{"compound": "BaTiO3(11-20) [R3m]/AlP(110) [F-43m]", "method": "r2SCAN+rVV10 with HSE06 band edges", "valence band discontinuity ΔEv (positive if higher in BaTiO3) [eV]": -3.17, "conduction band discontinuity ΔEc (positive if higher in BaTiO3) [eV]": -1.77}
{"compound": "Fd-3m La2Hf2O7(110) on R-3m SnSb2Te4(0001)", "method": "r2SCAN+rVV10 with HSE06 band edges", "valence band discontinuity ΔEv (positive if higher in La2Hf2O7) [eV]": -1.93, "conduction band discontinuity ΔEc (positive if higher in La2Hf2O7) [eV]": 3.76}
{"compound": "Ba2NF(0001) [R-3m]/Al2O3(0001) [R-3c]", "method": "r2SCAN+rVV10 with HSE06 band edges", "valence band discontinuity ΔEv (positive if higher in Ba2NF) [eV]": 3.82, "conduction band discontinuity ΔEc (positive if higher in Ba2NF) [eV]": -2.54}
{"compound": "NiSi2/Si(111) interface, with segregated S", "method": "r2SCAN with HSE06 band edges", "remark": "this method failed its lab check", "Ec − EF at the interface [eV]": 0.32, "EF − Ev at the interface [eV]": 0.80}
{"compound": "ZnPtF6(01-12) [R-3]/KLuS2(10-14) [R-3m]", "method": "r2SCAN+rVV10", "work of separation [J/m^2]": 0.42, "d_min (film–substrate) [Å]": 2.26, "interfacial dipole shift [eV]": 1.46}
{"compound": "LaCu2/Ge(001) interface", "method": "r²SCAN", "energy per unit interface area [J/m^2]": -0.92}
{"compound": "Cu2CdGeS4(010) [Pmn21]/Bi2Te3(0001) [R-3m]", "method": "r2SCAN+rVV10", "work of separation [J/m^2]": 0.27, "d_min (film–substrate) [Å]": 3.51, "interfacial dipole shift [eV]": 0.07}
{"compound": "C2221 BaNb2O6(010) on F-43m LuNiSb(110)", "method": "r2SCAN+rVV10", "work of separation [J/m^2]": 1.31, "d_min (film–substrate) [Å]": 1.98, "interfacial dipole shift [eV]": -0.01}
{"compound": "Ti0.9B0.1O1.19N0.51/GaN gate stack", "method": "r2SCAN with hybrid band edges", "remark": "a learned potential made the glass", "valence band discontinuity ΔEv (positive if higher in GaN) [eV]": -0.121}
{"compound": "interface of La0.5Y0.5Ga0.25In0.75O3 with LaScO3 on La0.5Y0.5Ga0.25In0.75O3(001)", "method": "a dielectric-dependent hybrid + SOC", "remark": "this method failed a lab check: barrier for electrons", "conduction band discontinuity ΔEc (positive if higher in LaScO3) [eV]": 1.118}
{"compound": "TaSi2/Si(001) interface, with segregated Mo", "method": "r2SCAN with HSE06 band edges", "remark": "this method failed its lab check", "Ec − EF at the interface [eV]": 0.70, "EF − Ev at the interface [eV]": 0.42}
{"compound": "Co2MnSn(110) [Fm-3m] contact to BAs(110) [F-43m]", "method": "r2SCAN+rVV10 with HSE06 band edges", "remark": "this method failed a lab check: a barrier's change between two metals on one substrate", "Ec − EF at the interface [eV]": 1.26, "EF − Ev at the interface [eV]": 0.50}